Calculated properties

We ran r2SCAN+U on AlCrSnO6 [P42nm] and found that its rms displacement of Al along c at 298 K is 0.056 Å, its rms displacement of Al perpendicular to c at 298 K is 0.064 Å, its rms displacement of Cr along c at 298 K is 0.051 Å, its rms displacement of Cr perpendicular to c at 298 K is 0.061 Å, its rms displacement of Sn along c at 298 K is 0.051 Å and its rms displacement of Sn perpendicular to c at 298 K is 0.061 Å. We ran r2SCAN on monoclinic PRuSe [P2₁/c, no. 14] and found that its u_rms(Ru) along a at 298 K is 0.050 Å, its Ru rms displacement from equilibrium along b, ⟨u_b²⟩^(1/2), at 298 K is 0.049 Å, its rms displacement of Ru along c at 298 K is 0.049 Å, its u_rms(P) along a at 298 K is 0.062 Å, its P rms displacement from equilibrium along b, ⟨u_b²⟩^(1/2), at 298 K is 0.059 Å and its rms displacement of P along c at 298 K is 0.062 Å. When BaV2SiO8 [P-3] is calculated with r2SCAN, the rms displacement of Ba along c at 298 K is 0.082 Å, the rms displacement of Ba perpendicular to c at 298 K is 0.114 Å, the rms displacement of V along c at 298 K is 0.075 Å, the rms displacement of V perpendicular to c at 298 K is 0.069 Å, the rms displacement of Si along c at 298 K is 0.081 Å and the rms displacement of Si perpendicular to c at 298 K is 0.067 Å. We ran r2SCAN on monoclinic Al₃Fe₂Si₃ [P2₁/c, no. 14] and found that its u_rms(Fe) along a at 298 K is 0.055 Å, its Fe rms displacement from equilibrium along b, ⟨u_b²⟩^(1/2), at 298 K is 0.061 Å, its rms displacement of Fe along c at 298 K is 0.053 Å, its u_rms(Al) along a at 298 K is 0.080 Å, its Al rms displacement from equilibrium along b, ⟨u_b²⟩^(1/2), at 298 K is 0.084 Å and its rms displacement of Al along c at 298 K is 0.086 Å. When SrBi6O4(PO4)4 [P-1] is calculated with r2SCAN, the u_rms(Sr) along a at 298 K is 0.097 Å, the Sr rms displacement from equilibrium along b, ⟨u_b²⟩^(1/2), at 298 K is 0.094 Å, the rms displacement of Sr along c at 298 K is 0.108 Å, the u_rms(Bi) along a at 298 K is 0.085 Å, the Bi rms displacement from equilibrium along b, ⟨u_b²⟩^(1/2), at 298 K is 0.086 Å and the rms displacement of Bi along c at 298 K is 0.094 Å. When orthorhombic Ag₃NbSe₂Te₂ [Cmm2, no. 35] is calculated with r2SCAN+rVV10, the u_rms(Te) along a at 298 K is 0.127 Å, the Te rms displacement from equilibrium along b, ⟨u_b²⟩^(1/2), at 298 K is 0.152 Å, the rms displacement of Te along c at 298 K is 0.148 Å, the u_rms(Se) along a at 298 K is 0.151 Å, the Se rms displacement from equilibrium along b, ⟨u_b²⟩^(1/2), at 298 K is 0.129 Å and the rms displacement of Se along c at 298 K is 0.140 Å. We ran r2SCAN+rVV10 on alpha-mercurous molybdate and found that its u_rms(Hg) along a at 298 K is 0.125 Å, its Hg rms displacement from equilibrium along b, ⟨u_b²⟩^(1/2), at 298 K is 0.136 Å, its rms displacement of Hg along c at 298 K is 0.138 Å, its u_rms(Mo) along a at 298 K is 0.105 Å, its Mo rms displacement from equilibrium along b, ⟨u_b²⟩^(1/2), at 298 K is 0.090 Å and its rms displacement of Mo along c at 298 K is 0.096 Å. When tetragonal Pd₂Si₂Th [I4/mmm, no. 139] is calculated with r2SCAN, the rms displacement of Th along c at 298 K is 0.071 Å, the rms displacement of Th perpendicular to c at 298 K is 0.069 Å, the rms displacement of Pd along c at 298 K is 0.086 Å, the rms displacement of Pd perpendicular to c at 298 K is 0.086 Å, the rms displacement of Si along c at 298 K is 0.075 Å and the rms displacement of Si perpendicular to c at 298 K is 0.078 Å. When BaCaZnP2 [Cmc21] is calculated with r2SCAN+rVV10, the u_rms(Zn) along a at 298 K is 0.091 Å, the Zn rms displacement from equilibrium along b, ⟨u_b²⟩^(1/2), at 298 K is 0.119 Å, the rms displacement of Zn along c at 298 K is 0.107 Å, the u_rms(P) along a at 298 K is 0.087 Å, the P rms displacement from equilibrium along b, ⟨u_b²⟩^(1/2), at 298 K is 0.110 Å and the rms displacement of P along c at 298 K is 0.102 Å. We ran r2SCAN+rVV10 on monoclinic Al₄P₆S₁₈ [C2, no. 5] and found that its u_rms(S) along a at 298 K is 0.096 Å, its S rms displacement from equilibrium along b, ⟨u_b²⟩^(1/2), at 298 K is 0.097 Å and its rms displacement of S along c at 298 K is 0.118 Å. We ran r2SCAN on Ba2Cu(PO4)2 [C2/m] and found that its u_rms(P) along a at 298 K is 0.078 Å, its P rms displacement from equilibrium along b, ⟨u_b²⟩^(1/2), at 298 K is 0.083 Å, its rms displacement of P along c at 298 K is 0.086 Å, its u_rms(O) along a at 298 K is 0.098 Å, its O rms displacement from equilibrium along b, ⟨u_b²⟩^(1/2), at 298 K is 0.114 Å and its rms displacement of O along c at 298 K is 0.113 Å. When rhombohedral Ni₅O₁₅Sr₆ [R32, no. 155] is calculated with r2SCAN+U, the rms displacement of Sr along c at 298 K is 0.093 Å, the rms displacement of Sr perpendicular to c at 298 K is 0.081 Å, the rms displacement of Ni along c at 298 K is 0.063 Å, the rms displacement of Ni perpendicular to c at 298 K is 0.067 Å, the rms displacement of O along c at 298 K is 0.084 Å and the rms displacement of O perpendicular to c at 298 K is 0.088 Å.